Ti2WPt3 in No. 156, under 9 GPa / PBEsol / ΔV/V: -3.559 %
PdZrF6 in R-3, at 4.5 GPa / r2SCAN / ΔV/V: -12.96 %
Co3PtCu in No. 160, under 10 GPa / r2SCAN / ΔV/V: -4.327 %
CoNiGe2Si2 in No. 160, under 7.5 GPa / r2SCAN / ΔV/V: -4.355 %